Within vdW-DF2, La6SbAs2Br6 (space group P-31m) (remark: doubtful: it includes the strain energy of another functional's geometry) is found to have an energy of mixing from La2SbBr2 and La2AsBr2 in the P-3m1 structure of 6.346 meV/atom.